| Compound | Symmetry | Method | Result |
|---|---|---|---|
| RbCaBi | P4/nmm | r2SCAN+rVV10 | bulk modulus 19 GPa |
| WNCl3 | P4_2nm, #102 | rev-vdW-DF2 | average volume per atom 22.6 Å³/atom |